When InNbO4 (space group P2/c) is calculated with r²SCANh, the static relative permittivity is 19.1.